crystal & space group & method & compression modulus [GPa] & experiment \\
\hline
Li6MgO4 & Cmcm & DFT-r2SCAN & 87 & - \\
Zr5Sn3N & P63/mcm & DFT-r2SCAN & 127 & - \\
Mn4Ni9Hg6 & P4/m & DFT-r2SCAN & 126 & - \\
Li3V4B10F2 & R-3m & DFT-PBEsol & 169 & - \\
Lu2Mg3O6 & Cmc21 & DFT-r2SCAN & 155 & - \\
cubic hafnium tungstate & - & DFT-r2SCAN & 102 & bulk modulus 69 GPa (α, 298 K) \\
W2TeSe3 & P-6m2 & r2SCAN+rVV10 & 48 & - \\
CaLaN3 & I41md & DFT-r2SCAN & 107 & - \\
Y3AgSiSe7 & R3 & r2SCAN+rVV10 & 44 & - \\
MoCo3Ni8 & R-3m & DFT-r2SCAN & 214 & - \\
Hf2Si2SbSe & P4/nmm & DFT-r2SCAN & 120 & - \\
NbTcO4 & Pbcn & DFT-r2SCAN & 250 & - \\